- a free-standing (011) film of 8 cation layers cut from polar orthorhombic (Pca21) HfO2, polar axis c, with 4 H2O taken up on each face per 37 Å² cell: r2SCAN+rVV10 (remark: not checked against measurements; includes the effect of the field from its faces' net charge) half the slab's total excess 2D stress along the 5.22 Å lattice vector (tensile positive) -1.52 N/m, half the slab's total excess 2D stress perpendicular to the 5.22 Å lattice vector (tensile positive) -2.02 N/m, absolute excess shear stress per surface along the 5.22 Å lattice vector 0.18 N/m